ZrCuAl (P6<sub>3</sub>/mmc, no. 194) was studied in PBEsol, where its softest optical mode frequency at q = 0 (negative if unstable) equals -103.1 cm-1. Within PBE0-1/3, Rb<sub>2</sub>AuCuTe<sub>2</sub> (P-6m2, no. 187) is found to have a calculated E<sub>g</sub> (direct) of 1.552 eV.